Simulation summary

a Si dangling bond (backed by two C and one O) near the interface of SiO2 on 3C-SiC(001), 0.8 Å into the 3C-SiC from interface 1, total charge 0, reaction: Si• + H2 → Si-H + H by DFT (r2SCAN) (remark: one path at one site in one model; the same calculation in HSE06 missed its lab check) => transition-state energy, ETS, with the bare neutral dangling bond and H2 in the gas phase as the energy zero 1.51 eV, E(separated products) − E(separated reactants) 1.21 eV